Simulation summary

Compound  Symmetry  Case  Functional  Binding energy (BE) of one additional H atom [eV]  Effective volume of one added hydrogen atom [Å³]  Change in total cell magnetisation on addition of one hydrogen atom [Bohr magnetons]
Ga₅Ti₂Ge  P4₂/nnm, tetragonal  Hᵢ center  r²SCAN  -0.94  3.6  0.00